Simulation summary

With r²SCAN, we obtain for PdCd (P4/mmm) a net magnetization of 0.0 μB/atom.
With VASP (PBEsol with hybrid band edges), we obtain for SnSe, doped with 10^18.35 cm⁻³ Na, grown at 330 °C with anion share 1 a log10 of the free hole concentration p in cm⁻³ of 18.45, a log10 concentration at the solubility limit (at./cm³) of 19.54 and a supersaturation of the dopant of -0.284 eV.
With r²SCAN solubilities by mass action, with pair-diffusion equations, we obtain for Ge:As (30 nm, 5×10¹⁹ cm⁻³) on Ge:In (1×10¹⁷ cm⁻³) after 700 °C/0.004 s annealing an active doping level at the surface of 1.84 10¹⁹ cm⁻³.
Calculations on a tetragonal Th2Ge(211) slab (I4/mcm, #140) with r²SCAN yield a work function φ of 3.4 eV.
Calculations on Nb3In (L12) at In richness 1 with PBE surface energies in the Wulff construction yield a surface share of the most exposed facets of 85.0 %.
Calculations on LiCuTa2S4 (R-3m) with r²SCAN yield a formation enthalpy of -1.2 eV/atom.
With our DFT code (LDA), we obtain for Si(111) terminated with 2/3 H and 1/3 Sb under −1% strain a surface grafting energy of -0.252 eV per site.
With r²SCAN, we obtain for a tetragonal ZrGa3(112) slab (I4/mmm, #139) a work function φ of 3.8 eV.
With our DFT code (PBEsol), we obtain for SiC: 4H-SiC with 4 C and 1 H added, structure 6e0325 an energy referenced to the starting point of -6.79 eV.
With our DFT code (r²SCAN), we obtain for a crystal of germanium grown at 420 °C with gallium impurities at a density of 10^20.29 cm⁻³ (remark: an upper limit) a log₁₀ of the charge carried by compensating defects in e per cm³ of 12.
Calculations on trigonal ThTe2 (P-3m1, #164) with GGA-PBEsol yield a formation enthalpy of -1.1 eV/atom.
Calculations on orthorhombic KSc4Ru2Te (Cmcm, #63) with GGA-PBE yield a net magnetization of 0.0 μB/atom.
Calculations on B2 IrAl with r²SCAN+rVV10 yield a mean atomic volume of 13 Å^3/atom.
Calculations on a tetragonal ThFe2Si2(103) slab (I4/mmm, #139) (spin-paired calculation) with r²SCAN yield a work function φ of 3.9 eV.
With r²SCAN, we obtain for K3GaV2O8 (P-3m1) a theoretical density of 3.45 g/cm^3, an energy above the convex hull of competing phases of 7 meV per atom and a cohesive energy E_c of 5.10 eV/atom.
Calculations on tetragonal Ba3Nd8CdPd4O20 (I4, #79) with r²SCAN (remark: 4f moments left out) yield a net magnetization of 0.0 μB/atom.